Relaxed structures from a DFT study of GeH4 adsorbed on GaN(0001), with NH2 on three in four of the top Ga atoms and NH3 on the rest

They can include metastable forms and reference structures, such as a clean host or a free molecule. Learned potentials proposed many of the starting structures, and made any amorphous part.

A slab (Ga48GeH40N60), relaxed in r2SCAN+rVV10 with the first 57 atoms held:
149
Lattice="11.0056 0 0 -5.5028 9.5311 0 0 0 29" pbc="T T F"
H 1.828 0.011 5
H -0.904 1.588 5
H 1.828 3.165 5
H 7.331 3.188 5
H 4.598 4.766 5
H 7.33 6.342 5
H 1.827 6.365 5
H -0.904 7.942 5
H 1.828 9.52 5
N 7.339 0.003 6.02
N 4.586 1.588 5.954
N 10.085 1.588 6.02
N 1.836 3.18 6.02
N 7.339 3.174 6.02
N -0.917 4.766 5.954
N 4.582 4.766 6.02
N -3.667 6.357 6.02
N 1.836 6.351 6.02
N -0.921 7.942 6.02
N 4.586 7.943 5.954
N -3.667 9.528 6.02
Ga 3.708 0.068 6.603
Ga 0.917 1.588 6.64
Ga 6.341 1.589 6.604
Ga 3.708 3.109 6.603
Ga -1.795 3.245 6.604
Ga 0.839 4.766 6.603
Ga 6.42 4.766 6.64
Ga -1.795 6.286 6.603
Ga 3.708 6.422 6.603
Ga 0.917 7.943 6.64
Ga 6.342 7.943 6.603
Ga 3.708 9.463 6.604
N 3.668 0 8.56
N 9.171 0 8.56
N 0.917 1.589 8.56
N 6.42 1.589 8.56
N -1.834 3.177 8.56
N 3.668 3.177 8.56
N 0.917 4.766 8.56
N 6.42 4.766 8.56
N -1.834 6.354 8.56
N 3.668 6.354 8.56
N -4.586 7.943 8.56
N 0.917 7.943 8.56
Ga 1.834 0 9.198
Ga 7.337 0 9.198
Ga -0.917 1.589 9.198
Ga 4.586 1.589 9.198
Ga 1.834 3.177 9.198
Ga 7.337 3.177 9.198
Ga -0.917 4.766 9.198
Ga 4.586 4.766 9.198
Ga -3.668 6.354 9.198
Ga 1.834 6.354 9.198
Ga -0.917 7.943 9.198
Ga 4.586 7.943 9.198
N 1.836 0.003 11.144
N -0.912 1.586 11.137
N 4.586 1.586 11.146
N 1.83 3.172 11.136
N 7.337 3.183 11.138
N -0.919 4.767 11.146
N 4.592 4.765 11.136
N 1.832 6.361 11.136
N 7.334 6.354 11.145
N -0.915 7.94 11.145
N 4.587 7.944 11.146
N 1.829 9.529 11.138
Ga 9.164 0.004 11.781
Ga 0.916 1.587 11.802
Ga 6.427 1.593 11.783
Ga 3.665 3.182 11.776
Ga 9.171 3.169 11.781
Ga 0.923 4.768 11.775
Ga 6.421 4.766 11.804
Ga 3.667 6.349 11.777
Ga -1.84 6.356 11.792
Ga -4.582 7.947 11.792
Ga 0.916 7.944 11.804
Ga -1.833 9.526 11.792
N 9.156 0.005 13.723
N 0.917 1.586 13.741
N 6.432 1.6 13.724
N 3.663 3.185 13.713
N 9.175 3.162 13.723
N 0.926 4.769 13.712
N 6.422 4.767 13.744
N 3.665 6.345 13.714
N -1.845 6.351 13.745
N 0.915 7.944 13.743
N -4.584 7.955 13.746
N -1.825 9.525 13.747
Ga 4.592 1.603 14.287
Ga -0.909 4.754 14.284
Ga 4.57 7.942 14.286
Ga 1.844 0.015 14.406
Ga 7.323 0.003 14.399
Ga 10.093 1.576 14.397
Ga 1.831 3.18 14.385
Ga 7.346 3.189 14.4
Ga 4.585 4.763 14.393
Ga 1.837 6.356 14.392
Ga 7.32 6.356 14.406
Ga -0.91 7.927 14.406
N 7.181 0.072 16.313
N 1.985 0.167 16.309
N 10.108 1.415 16.31
N 4.649 1.697 16.279
N 1.747 3.196 16.298
N 7.483 3.279 16.314
N -0.85 4.661 16.275
N 4.619 4.669 16.306
N 1.905 6.43 16.304
N 7.12 6.404 16.308
N -0.849 7.728 16.308
N 4.463 7.939 16.277
H 4.695 2.701 16.542
H -0.004 4.12 16.535
H 3.57 7.476 16.538
H 5.49 1.182 16.589
H 1.856 2.217 16.575
H -1.715 4.19 16.59
H 5.413 5.249 16.588
H -0.776 5.611 16.65
H 1.005 6.821 16.592
H 5.249 7.401 16.65
H 4.489 8.923 16.59
H 8.04 0.449 16.705
H 3.792 1.285 16.656
H -0.059 1.857 16.676
H 9.359 1.975 16.709
H 7.381 2.347 16.707
H 2.582 3.636 16.675
H 6.675 3.775 16.682
H 3.822 5.161 16.702
H 1.887 5.494 16.699
H -3.655 7.306 16.706
H -1.745 7.479 16.709
H 1.653 8.655 16.679
H -2.849 9.051 16.708
H 1.119 0.088 16.831
H 7.621 5.691 16.828
H -0.477 8.516 16.828
H 0.047 2.643 19.045
H 1.087 4.904 19.004
H 2.516 2.883 19.266
Ge 1.17 3.507 19.599
H 1.025 3.602 21.114

A slab (Ga48GeH40N60), relaxed in r2SCAN+rVV10 with the first 57 atoms held:
149
Lattice="11.0056 0 0 -5.5028 9.5311 0 0 0 29" pbc="T T F"
H 1.828 0.011 5
H -0.904 1.588 5
H 1.828 3.165 5
H 7.331 3.188 5
H 4.598 4.766 5
H 7.33 6.342 5
H 1.827 6.365 5
H -0.904 7.942 5
H 1.828 9.52 5
N 7.339 0.003 6.02
N 4.586 1.588 5.954
N 10.085 1.588 6.02
N 1.836 3.18 6.02
N 7.339 3.174 6.02
N -0.917 4.766 5.954
N 4.582 4.766 6.02
N -3.667 6.357 6.02
N 1.836 6.351 6.02
N -0.921 7.942 6.02
N 4.586 7.943 5.954
N -3.667 9.528 6.02
Ga 3.708 0.068 6.603
Ga 0.917 1.588 6.64
Ga 6.341 1.589 6.604
Ga 3.708 3.109 6.603
Ga -1.795 3.245 6.604
Ga 0.839 4.766 6.603
Ga 6.42 4.766 6.64
Ga -1.795 6.286 6.603
Ga 3.708 6.422 6.603
Ga 0.917 7.943 6.64
Ga 6.342 7.943 6.603
Ga 3.708 9.463 6.604
N 3.668 0 8.56
N 9.171 0 8.56
N 0.917 1.589 8.56
N 6.42 1.589 8.56
N -1.834 3.177 8.56
N 3.668 3.177 8.56
N 0.917 4.766 8.56
N 6.42 4.766 8.56
N -1.834 6.354 8.56
N 3.668 6.354 8.56
N -4.586 7.943 8.56
N 0.917 7.943 8.56
Ga 1.834 0 9.198
Ga 7.337 0 9.198
Ga -0.917 1.589 9.198
Ga 4.586 1.589 9.198
Ga 1.834 3.177 9.198
Ga 7.337 3.177 9.198
Ga -0.917 4.766 9.198
Ga 4.586 4.766 9.198
Ga -3.668 6.354 9.198
Ga 1.834 6.354 9.198
Ga -0.917 7.943 9.198
Ga 4.586 7.943 9.198
N 1.835 0.003 11.144
N -0.912 1.586 11.137
N 4.586 1.587 11.146
N 1.83 3.172 11.136
N 7.337 3.183 11.137
N -0.919 4.766 11.146
N 4.592 4.765 11.136
N 1.832 6.36 11.136
N 7.334 6.354 11.144
N -0.915 7.94 11.144
N 4.587 7.944 11.146
N 1.829 9.528 11.137
Ga 9.165 0.004 11.781
Ga 0.917 1.588 11.804
Ga 6.427 1.593 11.781
Ga 3.664 3.182 11.777
Ga 9.171 3.169 11.782
Ga 0.923 4.767 11.777
Ga 6.421 4.766 11.803
Ga 3.666 6.349 11.777
Ga -1.84 6.356 11.791
Ga -4.582 7.947 11.792
Ga 0.916 7.943 11.803
Ga -1.833 9.526 11.791
N 9.157 0.005 13.722
N 0.917 1.586 13.744
N 6.431 1.601 13.722
N 3.662 3.186 13.714
N 9.175 3.161 13.723
N 0.927 4.768 13.715
N 6.422 4.767 13.743
N -1.845 6.35 13.745
N 3.665 6.345 13.715
N 0.915 7.943 13.741
N -4.584 7.954 13.746
N -1.825 9.524 13.745
Ga 4.591 1.603 14.284
Ga -0.908 4.754 14.286
Ga 4.571 7.941 14.286
Ga 1.844 0.015 14.406
Ga 7.322 0.003 14.393
Ga 10.093 1.575 14.4
Ga 1.832 3.18 14.393
Ga 7.346 3.189 14.398
Ga 4.585 4.763 14.393
Ga 1.837 6.356 14.393
Ga 7.32 6.356 14.405
Ga -0.91 7.927 14.404
N 7.188 0.067 16.308
N 1.988 0.164 16.308
N 10.103 1.415 16.314
N 4.645 1.7 16.274
N 1.733 3.196 16.306
N 7.48 3.276 16.311
N -0.852 4.661 16.277
N 4.621 4.667 16.305
N 1.903 6.434 16.306
N 7.119 6.403 16.308
N -0.847 7.729 16.305
N 4.466 7.938 16.278
H 4.692 2.705 16.535
H -0.005 4.118 16.538
H 3.573 7.474 16.541
H 5.484 1.186 16.587
H 1.844 2.219 16.587
H -1.718 4.191 16.59
H 5.413 5.25 16.587
H -0.778 5.611 16.65
H 1 6.824 16.589
H 5.253 7.399 16.648
H 4.492 8.922 16.592
H 8.053 0.44 16.691
H 3.789 1.287 16.652
H -0.066 1.861 16.68
H 9.351 1.975 16.708
H 7.382 2.343 16.703
H 2.554 3.646 16.701
H 6.671 3.768 16.681
H 3.822 5.153 16.703
H 1.884 5.499 16.703
H -3.65 7.303 16.706
H -1.741 7.48 16.71
H 1.668 8.645 16.664
H -2.844 9.05 16.706
H 1.123 0.084 16.831
H 7.617 5.688 16.826
H -0.474 8.515 16.826
H -0.327 9.452 18.988
H 6.792 1.806 19.055
H 2.095 8.992 19.32
Ge 6.466 0.431 19.617
H 6.268 0.535 21.124

A slab (Ga48GeH40N60), relaxed in r2SCAN+rVV10 with the first 57 atoms held:
149
Lattice="11.0056 0 0 -5.5028 9.5311 0 0 0 29" pbc="T T F"
H 1.828 0.011 5
H -0.904 1.588 5
H 1.828 3.165 5
H 7.331 3.188 5
H 4.598 4.766 5
H 7.33 6.342 5
H 1.827 6.365 5
H -0.904 7.942 5
H 1.828 9.52 5
N 7.339 0.003 6.02
N 4.586 1.588 5.954
N 10.085 1.588 6.02
N 1.836 3.18 6.02
N 7.339 3.174 6.02
N -0.917 4.766 5.954
N 4.582 4.766 6.02
N -3.667 6.357 6.02
N 1.836 6.351 6.02
N -0.921 7.942 6.02
N 4.586 7.943 5.954
N -3.667 9.528 6.02
Ga 3.708 0.068 6.603
Ga 0.917 1.588 6.64
Ga 6.341 1.589 6.604
Ga 3.708 3.109 6.603
Ga -1.795 3.245 6.604
Ga 0.839 4.766 6.603
Ga 6.42 4.766 6.64
Ga -1.795 6.286 6.603
Ga 3.708 6.422 6.603
Ga 0.917 7.943 6.64
Ga 6.342 7.943 6.603
Ga 3.708 9.463 6.604
N 3.668 0 8.56
N 9.171 0 8.56
N 0.917 1.589 8.56
N 6.42 1.589 8.56
N -1.834 3.177 8.56
N 3.668 3.177 8.56
N 0.917 4.766 8.56
N 6.42 4.766 8.56
N -1.834 6.354 8.56
N 3.668 6.354 8.56
N -4.586 7.943 8.56
N 0.917 7.943 8.56
Ga 1.834 0 9.198
Ga 7.337 0 9.198
Ga -0.917 1.589 9.198
Ga 4.586 1.589 9.198
Ga 1.834 3.177 9.198
Ga 7.337 3.177 9.198
Ga -0.917 4.766 9.198
Ga 4.586 4.766 9.198
Ga -3.668 6.354 9.198
Ga 1.834 6.354 9.198
Ga -0.917 7.943 9.198
Ga 4.586 7.943 9.198
N 1.836 0.003 11.144
N -0.912 1.586 11.137
N 4.586 1.586 11.146
N 1.83 3.172 11.136
N 7.337 3.183 11.138
N -0.92 4.766 11.146
N 4.592 4.765 11.136
N 1.832 6.361 11.136
N 7.333 6.354 11.145
N -0.915 7.94 11.145
N 4.587 7.944 11.146
N 1.829 9.528 11.138
Ga 9.164 0.004 11.782
Ga 0.916 1.587 11.802
Ga 6.427 1.593 11.783
Ga 3.665 3.182 11.776
Ga 9.171 3.169 11.781
Ga 0.923 4.767 11.775
Ga 6.421 4.766 11.804
Ga 3.667 6.349 11.777
Ga -1.84 6.356 11.792
Ga -4.582 7.947 11.792
Ga 0.916 7.944 11.804
Ga -1.833 9.526 11.792
N 9.156 0.005 13.723
N 0.917 1.585 13.741
N 6.432 1.6 13.724
N 3.663 3.185 13.713
N 9.175 3.162 13.723
N 0.926 4.768 13.713
N 6.422 4.767 13.744
N 3.665 6.345 13.714
N -1.845 6.35 13.745
N 0.915 7.944 13.743
N -4.584 7.954 13.746
N -1.825 9.524 13.747
Ga 4.592 1.603 14.287
Ga -0.909 4.754 14.284
Ga 4.57 7.941 14.286
Ga 1.844 0.015 14.406
Ga 7.323 0.003 14.399
Ga 10.093 1.575 14.397
Ga 1.831 3.18 14.386
Ga 7.346 3.188 14.4
Ga 4.585 4.763 14.393
Ga 1.837 6.355 14.392
Ga 7.32 6.356 14.405
Ga -0.91 7.927 14.406
N 7.18 0.072 16.313
N 1.985 0.166 16.309
N 10.108 1.414 16.31
N 4.648 1.697 16.279
N 1.746 3.195 16.299
N 7.483 3.279 16.314
N -0.85 4.661 16.275
N 4.619 4.668 16.306
N 1.905 6.431 16.304
N 7.12 6.404 16.308
N -0.849 7.728 16.308
N 4.463 7.938 16.277
H 4.696 2.701 16.541
H -0.004 4.12 16.535
H 3.569 7.476 16.538
H 5.489 1.181 16.589
H 1.856 2.216 16.575
H -1.715 4.19 16.59
H 5.413 5.249 16.588
H -0.776 5.61 16.65
H 1.004 6.822 16.591
H 5.249 7.4 16.65
H 4.489 8.923 16.59
H 8.04 0.449 16.705
H 3.792 1.285 16.657
H -0.059 1.857 16.676
H 9.359 1.973 16.71
H 7.381 2.347 16.707
H 2.579 3.637 16.678
H 6.675 3.775 16.681
H 3.822 5.158 16.704
H 1.887 5.495 16.7
H -3.656 7.306 16.706
H -1.745 7.479 16.709
H 1.653 8.655 16.679
H -2.849 9.05 16.708
H 1.119 0.088 16.831
H 7.62 5.691 16.828
H -0.478 8.515 16.828
H -0.085 2.762 19.01
H 1.21 4.888 19.021
H 2.391 2.71 19.276
Ge 1.12 3.482 19.596
H 0.959 3.573 21.109

A slab (Ga48GeH40N60), relaxed in r2SCAN+rVV10 with the first 57 atoms held:
149
Lattice="11.0056 0 0 -5.5028 9.5311 0 0 0 29" pbc="T T F"
H 1.828 0.011 5
H -0.904 1.588 5
H 1.828 3.165 5
H 7.331 3.188 5
H 4.598 4.766 5
H 7.33 6.342 5
H 1.827 6.365 5
H -0.904 7.942 5
H 1.828 9.52 5
N 7.339 0.003 6.02
N 4.586 1.588 5.954
N 10.085 1.588 6.02
N 1.836 3.18 6.02
N 7.339 3.174 6.02
N -0.917 4.766 5.954
N 4.582 4.766 6.02
N -3.667 6.357 6.02
N 1.836 6.351 6.02
N -0.921 7.942 6.02
N 4.586 7.943 5.954
N -3.667 9.528 6.02
Ga 3.708 0.068 6.603
Ga 0.917 1.588 6.64
Ga 6.341 1.589 6.604
Ga 3.708 3.109 6.603
Ga -1.795 3.245 6.604
Ga 0.839 4.766 6.603
Ga 6.42 4.766 6.64
Ga -1.795 6.286 6.603
Ga 3.708 6.422 6.603
Ga 0.917 7.943 6.64
Ga 6.342 7.943 6.603
Ga 3.708 9.463 6.604
N 3.668 0 8.56
N 9.171 0 8.56
N 0.917 1.589 8.56
N 6.42 1.589 8.56
N -1.834 3.177 8.56
N 3.668 3.177 8.56
N 0.917 4.766 8.56
N 6.42 4.766 8.56
N -1.834 6.354 8.56
N 3.668 6.354 8.56
N -4.586 7.943 8.56
N 0.917 7.943 8.56
Ga 1.834 0 9.198
Ga 7.337 0 9.198
Ga -0.917 1.589 9.198
Ga 4.586 1.589 9.198
Ga 1.834 3.177 9.198
Ga 7.337 3.177 9.198
Ga -0.917 4.766 9.198
Ga 4.586 4.766 9.198
Ga -3.668 6.354 9.198
Ga 1.834 6.354 9.198
Ga -0.917 7.943 9.198
Ga 4.586 7.943 9.198
N 1.835 0.003 11.144
N -0.912 1.586 11.138
N 4.586 1.587 11.146
N 1.83 3.172 11.136
N 7.337 3.183 11.137
N -0.919 4.766 11.146
N 4.592 4.765 11.136
N 1.832 6.36 11.136
N 7.333 6.354 11.144
N -0.915 7.94 11.144
N 4.587 7.944 11.146
N 1.83 9.529 11.137
Ga 9.164 0.004 11.782
Ga 0.917 1.588 11.804
Ga 6.427 1.593 11.782
Ga 3.664 3.182 11.777
Ga 9.171 3.169 11.781
Ga 0.923 4.767 11.776
Ga 6.421 4.766 11.804
Ga 3.667 6.349 11.777
Ga -1.84 6.356 11.79
Ga -4.582 7.947 11.792
Ga 0.917 7.944 11.802
Ga -1.833 9.527 11.791
N 9.156 0.005 13.724
N 0.917 1.586 13.744
N 6.431 1.6 13.723
N 3.662 3.185 13.715
N 9.174 3.161 13.722
N 0.927 4.767 13.714
N 6.422 4.767 13.744
N -1.845 6.349 13.743
N 3.665 6.345 13.714
N 0.917 7.944 13.74
N -4.584 7.954 13.747
N -1.826 9.525 13.744
Ga 4.591 1.603 14.286
Ga -0.909 4.753 14.283
Ga 4.571 7.941 14.286
Ga 1.845 0.014 14.407
Ga 7.323 0.003 14.399
Ga 10.093 1.575 14.399
Ga 1.831 3.18 14.394
Ga 7.346 3.188 14.399
Ga 4.585 4.763 14.393
Ga 1.838 6.355 14.391
Ga 7.32 6.356 14.406
Ga -0.908 7.927 14.396
N 7.175 0.074 16.313
N 1.982 0.167 16.31
N 10.103 1.417 16.313
N 4.641 1.698 16.278
N 1.73 3.2 16.306
N 7.478 3.276 16.313
N -0.859 4.66 16.274
N 4.618 4.669 16.306
N 1.899 6.435 16.304
N 7.121 6.402 16.309
N -0.852 7.734 16.299
N 4.461 7.939 16.278
H 4.686 2.704 16.538
H -0.011 4.12 16.538
H 3.566 7.479 16.538
H 5.481 1.184 16.592
H 3.782 1.286 16.65
H 1.841 2.223 16.59
H -1.724 4.188 16.585
H 5.41 5.251 16.588
H 0.997 6.83 16.581
H 4.488 8.924 16.59
H 8.035 0.446 16.708
H -0.071 1.873 16.679
H 9.345 1.971 16.704
H 7.368 2.344 16.704
H 2.55 3.65 16.702
H 6.673 3.776 16.679
H 3.818 5.158 16.7
H 1.875 5.501 16.703
H -0.79 5.607 16.65
H -3.66 7.303 16.713
H 5.246 7.401 16.652
H -1.755 7.488 16.685
H 1.638 8.659 16.682
H -2.864 9.046 16.72
H 1.11 0.101 16.824
H 7.621 5.691 16.831
H -0.502 8.538 16.809
H 0.246 5.821 19.018
H -1.903 7.056 19.187
H 0.248 8.301 19.236
Ge -0.451 7.015 19.649
H -0.421 6.88 21.165
